Simulation summary

formula  symmetry  case  theory  ⁶⁹Ga nuclear quadrupole coupling eQV_zz/h [MHz]  net unpaired spin inside the atomic Voronoi polyhedron [electrons]
wurtzite GaN  P63mc  Si on Ga's site next to a vacancy of Ga, charge -1, spin 1/2, about C1 symmetry, nucleus: Ga with 4 N at 1.94 to 1.96 Å, 4.74 Å from the atom with the most spin  DD-PBE0 on HSE06 geometries  2.96  0.003
β-Ga2O3  C2/m  N on O's site next to a vacancy of Ga, charge +3, spin 1/2, on the Ga site with 4 O at a mean 1.84 Å and the O site with 3 Ga at a mean 1.91 Å, about Cs symmetry, nucleus: Ga with 5 O at 1.89 to 2.05 Å, 3.52 Å from the atom with the most spin, mean of 2 alike  DD-PBE0 on HSE06 geometries  30.1  0.004
InGaZnO4  P2/m  F on O's site next to Li on Zn's site, Ga and Zn ordered in rows, charge +1, spin 1/2, on the O site with 3 In and 1 Zn at a mean 2.12 Å, about Cs symmetry, nucleus: Ga with 5 O at 1.85 to 2.09 Å, 1.97 Å from the atom with the most spin, mean of 2 alike  r²SCAN on HSE06 geometries  17.5  -0.009